Mg₂B in C2/m by r²SCAN → DOS near E_F (about ±0.4 eV) 0.285 states/eV per atom
Co₂LaBP in I4mm, V(Co)[0], 25-atom cell by r²SCAN → DOS near E_F (about ±0.4 eV) 0.546 states/eV per atom